Simulation summary

DFT-r2SCAN predicts that AgNbS3 (#63) has a root-mean-square displacement of Ag along one axis at 0 K of 0.057 Å, a root-mean-square displacement of Nb along one axis at 0 K of 0.033 Å and a root-mean-square displacement of S along one axis at 0 K of 0.047 Å.

DFT-r2SCAN predicts that Ac4O2S3F2 (#164) has a root-mean-square displacement of Ac along one axis at 0 K of 0.030 Å, a root-mean-square displacement of O along one axis at 0 K of 0.060 Å, a root-mean-square displacement of S along one axis at 0 K of 0.053 Å and a root-mean-square displacement of F along one axis at 0 K of 0.062 Å.

DFT-r2SCAN predicts that ZnPt3O6 (#65) has a root-mean-square displacement of Zn along one axis at 0 K of 0.046 Å, a root-mean-square displacement of Pt along one axis at 0 K of 0.024 Å and a root-mean-square displacement of O along one axis at 0 K of 0.049 Å.

DFT-r2SCAN gives MnCoRhGa (#216) a root-mean-square displacement of Mn along one axis at 0 K of 0.040 Å, a root-mean-square displacement of Co along one axis at 0 K of 0.041 Å, a root-mean-square displacement of Rh along one axis at 0 K of 0.034 Å and a root-mean-square displacement of Ga along one axis at 0 K of 0.039 Å.

r2SCAN+U predicts that Nb2MoO6 (P2/c) has a root-mean-square displacement of Nb along one axis at 0 K of 0.034 Å, a root-mean-square displacement of Mo along one axis at 0 K of 0.031 Å and a root-mean-square displacement of O along one axis at 0 K of 0.054 Å.

DFT-r2SCAN predicts that SrPtAs (#194) has a root-mean-square displacement of Sr along one axis at 0 K of 0.044 Å, a root-mean-square displacement of Pt along one axis at 0 K of 0.036 Å and a root-mean-square displacement of As along one axis at 0 K of 0.046 Å.

DFT-r2SCAN predicts that C49 TiSi2 (#63) has a root-mean-square displacement of Ti along one axis at 0 K of 0.038 Å and a root-mean-square displacement of Si along one axis at 0 K of 0.047 Å.

r2SCAN+U predicts that Ag2Ni3F8 (#12) has a root-mean-square displacement of Ag along one axis at 0 K of 0.047 Å, a root-mean-square displacement of Ni along one axis at 0 K of 0.043 Å and a root-mean-square displacement of F along one axis at 0 K of 0.063 Å.

DFT-r2SCAN predicts that YSc2N3 (Immm) has a root-mean-square displacement of Y along one axis at 0 K of 0.032 Å, a root-mean-square displacement of Sc along one axis at 0 K of 0.041 Å and a root-mean-square displacement of N along one axis at 0 K of 0.055 Å.

DFT-r2SCAN predicts that Ba3GdRu2O9 (#194) has a root-mean-square displacement of Ba along one axis at 0 K of 0.039 Å, a root-mean-square displacement of Gd along one axis at 0 K of 0.029 Å, a root-mean-square displacement of Ru along one axis at 0 K of 0.030 Å and a root-mean-square displacement of O along one axis at 0 K of 0.063 Å.

DFT-r2SCAN gives LaRuSi2 (#11) a root-mean-square displacement of La along one axis at 0 K of 0.034 Å, a root-mean-square displacement of Ru along one axis at 0 K of 0.033 Å and a root-mean-square displacement of Si along one axis at 0 K of 0.049 Å.

DFT-r2SCAN predicts that Be2SeS (P-4m2) has a root-mean-square displacement of Be along one axis at 0 K of 0.066 Å, a root-mean-square displacement of Se along one axis at 0 K of 0.038 Å and a root-mean-square displacement of S along one axis at 0 K of 0.047 Å.

DFT-r2SCAN gives ZnF3 (#167) a root-mean-square displacement of Zn along one axis at 0 K of 0.040 Å and a root-mean-square displacement of F along one axis at 0 K of 0.067 Å.

DFT-r2SCAN predicts that Ca2LuNbO6 (P21/c) has a root-mean-square displacement of Ca along one axis at 0 K of 0.049 Å, a root-mean-square displacement of Lu along one axis at 0 K of 0.029 Å, a root-mean-square displacement of Nb along one axis at 0 K of 0.031 Å and a root-mean-square displacement of O along one axis at 0 K of 0.058 Å.

DFT-r2SCAN predicts that SrSiO3 (Pm-3m) has a root-mean-square displacement of Sr along one axis at 0 K of 0.034 Å, a root-mean-square displacement of Si along one axis at 0 K of 0.040 Å and a root-mean-square displacement of O along one axis at 0 K of 0.051 Å.

r2SCAN+rVV10 gives AgBi2Se3Cl (#11) a root-mean-square displacement of Ag along one axis at 0 K of 0.053 Å, a root-mean-square displacement of Bi along one axis at 0 K of 0.038 Å, a root-mean-square displacement of Se along one axis at 0 K of 0.045 Å and a root-mean-square displacement of Cl along one axis at 0 K of 0.064 Å.

DFT-r2SCAN gives orthorhombic BaSi2O5 a root-mean-square displacement of Ba along one axis at 0 K of 0.038 Å, a root-mean-square displacement of Si along one axis at 0 K of 0.043 Å and a root-mean-square displacement of O along one axis at 0 K of 0.061 Å.

r2SCAN+U+rVV10 gives V3As2O9 (#100) a root-mean-square displacement of V along one axis at 0 K of 0.039 Å, a root-mean-square displacement of As along one axis at 0 K of 0.038 Å and a root-mean-square displacement of O along one axis at 0 K of 0.059 Å.

DFT-r2SCAN predicts that Ca2OsO6 (P42/mnm) has a root-mean-square displacement of Ca along one axis at 0 K of 0.049 Å, a root-mean-square displacement of Os along one axis at 0 K of 0.028 Å and a root-mean-square displacement of O along one axis at 0 K of 0.061 Å.

r2SCAN+rVV10 gives WSeS (#164) a root-mean-square displacement of W along one axis at 0 K of 0.027 Å, a root-mean-square displacement of Se along one axis at 0 K of 0.036 Å and a root-mean-square displacement of S along one axis at 0 K of 0.043 Å.

DFT-r2SCAN predicts that TbAl (#57) has a root-mean-square displacement of Tb along one axis at 0 K of 0.036 Å and a root-mean-square displacement of Al along one axis at 0 K of 0.054 Å.

DFT-r2SCAN predicts that AuScS2 (#166) has a root-mean-square displacement of Au along one axis at 0 K of 0.044 Å, a root-mean-square displacement of Sc along one axis at 0 K of 0.049 Å and a root-mean-square displacement of S along one axis at 0 K of 0.051 Å.

r2SCAN+rVV10 gives KAmSe4 (#125) a root-mean-square displacement of K along one axis at 0 K of 0.065 Å, a root-mean-square displacement of Am along one axis at 0 K of 0.033 Å and a root-mean-square displacement of Se along one axis at 0 K of 0.045 Å.

DFT-r2SCAN gives Sr2MgIrO6 (#87) a root-mean-square displacement of Sr along one axis at 0 K of 0.042 Å, a root-mean-square displacement of Mg along one axis at 0 K of 0.047 Å, a root-mean-square displacement of Ir along one axis at 0 K of 0.025 Å and a root-mean-square displacement of O along one axis at 0 K of 0.060 Å.